Calculated properties

Q: What does rev-vdW-DF2 give for CN/Rh(100) (remark: this method missed its lab check)?
A: The formation energy taking CH<sub>4</sub>(g), NH<sub>3</sub>(g) and H<sub>2</sub>(g) as reference states is 1.44 eV.

Task: estimate the rev-vdW-DF2 result for cyclo[C(CH<sub>2</sub>CH)CHCHCHCH](ads) on Ir(100) (remark: this method missed its lab check).
Answer: ΔE<sub>f</sub> [CH<sub>4</sub>(g)/H<sub>2</sub>(g) reference] 4.19 eV

Q: What does r2SCAN give for the F_O defect in a-In-Ga-Zn-O with a cation ratio of In:Ga:Zn = 2:3:1 (E<sub>F</sub> = E<sub>C</sub>, relative to ½F<sub>2</sub> and ½O<sub>2</sub>, O site with neighbors Ga (1.88 Å), Ga (2.02 Å), Zn (2.12 Å) and In (2.22 Å) in the pristine host) (remark: a learned potential made the glass; not checked against measurements; one site in one model; includes a lasting rearrangement of the glass)?
A: The E<sub>f</sub> (q = +1) is -1.05 eV.